According to r²SCAN, BaGe6N8 (Imm2) has a largest thickness-shear coupling k² of 1.3 %, a maximum e31,f of a clamped film of 0.57 C/m2 and a maximum harvesting FOM (e31,f)²/(ε_0ε_r) of 2.8 GPa.